[ωB97M-V/SMD//B3LYP-D4] first-formed intermediate of Si-Si bond scission in Si(SiH₃)F₂-SiH₃ (cluster model of silicon) by F⁻ in aqueous solution, 2 further explicit waters, etchant at 1 mol/L, associative path; at this point: adduct: Si-Si Wiberg bond order (bond to the leaving group) = 0.92, intrinsic atomic orbital charge on the central Si = 1.22 e, intrinsic atomic orbital charge on the leaving Si = 0.32 e
[ωB97M-V/SMD//B3LYP-D4] first intermediate along the aqueous HF₂⁻-mediated breaking of the Si-Si bond in Si(SiH₃)(OH)₂-SiH₃ (model cluster for silicon), 6 further explicit waters, etchant at 1 mol/L, associative path; at this point: adduct: Si-Si Wiberg bond order (bond to the leaving group) = 0.81, intrinsic atomic orbital charge on the central Si = 1.21 e, intrinsic atomic orbital charge on the leaving Si = 0.18 e, Si-F Wiberg bond order (new bond) = 0.37